Computed values

compound  symmetry  method  calculated band gap [eV]
KTl₂O₂F₃  Cmcm  GGA-PBE  1.20
Ca3PI3  Pm-3m  HSE  2.10